Calculated properties

InGaZnO4 (amorphous, 6.9 surface OH per nm²), surface Ga atom (bonded to 4 O, and to O of the adsorbate; 2.7 Å below the adsorbate-free surface's top heavy atom) beside the adsorbed product of the step O-MoO2Cl* + H2O → O-MoO2(OH)* + HCl (earlier: MoO2Cl2 binds at O-H and loses Cl as HCl), adsorbed at an areal density of 0.86/nm²
functional: PBEsol ΔSCF on r2SCAN+rVV10 geometries
remark: its lab check passed, but had no case like this; one small patch, and a learned potential made the glass; the surface is metastable, as it has a lower form; the product may have lower forms
Ga 2p3/2 chemical shift referenced to the substrate's own Ga 2p3/2 line: 0.40 eV